First-principles data

4H-SiC in P63mc, Ru on Si's site, 4H polytype, hexagonal (h) Si site, neutral, 1e20 defects/cm³
functional: r2SCAN + T-matrix and Boltzmann transport
remark: this method missed its lab check
mean phonon-defect scattering rate from the force-constant change alone (2 THz): 0.062 ns⁻¹
mean phonon-defect scattering rate from the force-constant change alone (3 THz): 0.34 ns⁻¹
mean phonon-defect scattering rate from the force-constant change alone (4 THz): 1.3 ns⁻¹
mean phonon-defect scattering rate from the force-constant change alone (6 THz): 18 ns⁻¹
mean phonon-defect scattering rate from the force-constant change alone (8 THz): 130 ns⁻¹
mean phonon-defect scattering rate from the force-constant change alone (12 THz): 56 ns⁻¹